DFT results

Calculations on Ge1 Ni7 Pt1 Si3 in Pm, #6 with PET-OMat-S (machine-learned potential) yield a ΘD (elastic) of 315.0 K.
Calculations on Si4 Ta1 Zr3 in Pm, #6 with MACE-MPA-0 (machine-learned potential) yield a ΘD (elastic) of 500.5 K.